Computed values

1. Ag₂RhRu (P4/mmm): PW91 (remark: doubtful: it includes the strain energy of another functional's geometry) heat of formation 0.70 eV atom⁻¹